TaHfSe4, freestanding sheet, +2% biaxial strain in its plane by WC => density of states N(E) averaged over approximately EF ± 0.2 eV 0.411 states/eV per atom
SnSiC2 [P-6m2], on the lattice of GeSiC2 by rev-vdW-DF2 => calculated VBM–CBM gap 0.00 eV